Calculated properties

Calculations on PbNb3S6 (space group P63/mcm) with r2SCAN yield a calculated energy gap including spin-orbit interaction of 0.00 eV. Calculations on Bi3Te2S (space group P-3m1) with r²SCAN+rVV10 yield a calculated energy gap including spin-orbit interaction of 0.00 eV. Calculations on CaRhAuSi2 (space group I-4m2) with r2SCAN yield a calculated energy gap including spin-orbit interaction of 0.00 eV. With r2SCAN, we obtain for CaAu3Ga4 (space group P4/mmm) a calculated energy gap including spin-orbit interaction of 0.00 eV. With r2SCAN, we obtain for Ni4Rh4Pt (space group I4/mmm) a calculated energy gap including spin-orbit interaction of 0.00 eV. Calculations on Na2CrHfS4 (space group P2/m) with r2SCAN yield a calculated energy gap including spin-orbit interaction of 0.00 eV. Calculations on MnPt2Zn (space group P4/mmm) with r2SCAN yield a calculated energy gap including spin-orbit interaction of 0.00 eV. Calculations on ZrTaIr6 (space group P4/mmm) with r2SCAN yield a calculated energy gap including spin-orbit interaction of 0.00 eV. With r²SCAN+rVV10, we obtain for Rb4ThPu3Se8 (space group R-3m) a calculated energy gap including spin-orbit interaction of 0.00 eV. With r²SCAN+rVV10, we obtain for Bi2SbTe (space group R-3m) a calculated energy gap including spin-orbit interaction of 0.00 eV. With r2SCAN, we obtain for Ta3Ru4Sn (space group Pmmm) a calculated energy gap including spin-orbit interaction of 0.00 eV. With r2SCAN, we obtain for CaLa5Au6 (space group Immm) a calculated energy gap including spin-orbit interaction of 0.00 eV. Calculations on La4In5S13 (space group Pbam) with HSE06 yield a calculated energy gap including spin-orbit interaction of 0.00 eV. Calculations on ScPtAs (space group P-62m) with HSE06 yield a calculated energy gap including spin-orbit interaction of 0.00 eV. Calculations on SrPt2Al (space group Pnma) with r2SCAN yield a calculated energy gap including spin-orbit interaction of 0.00 eV. Calculations on Ba3In2Sn4 (space group C2/m) with r2SCAN yield a calculated energy gap including spin-orbit interaction of 0.00 eV. Calculations on La2Pd2GeSb (space group P-6m2) with r2SCAN yield a calculated energy gap including spin-orbit interaction of 0.00 eV. With r2SCAN, we obtain for FeNiIr4Ga2 (space group P4/mmm) a calculated energy gap including spin-orbit interaction of 0.00 eV. With r2SCAN, we obtain for Hf4FeNi (space group I422) a calculated energy gap including spin-orbit interaction of 0.00 eV. With r2SCAN, we obtain for Y2Pt4GaGe3 (space group P-4m2) a calculated energy gap including spin-orbit interaction of 0.00 eV. With r2SCAN, we obtain for BaMg3Au (space group P21/m) a calculated energy gap including spin-orbit interaction of 0.00 eV. Calculations on BiMnO4 (space group Cmmm) with r²SCAN+U yield a calculated energy gap including spin-orbit interaction of 0.00 eV. With r2SCAN, we obtain for La6PdSn2 (space group P-62m) a calculated energy gap including spin-orbit interaction of 0.00 eV. Calculations on Hf3Cu4Si4 (space group Immm) with r2SCAN yield a calculated energy gap including spin-orbit interaction of 0.00 eV.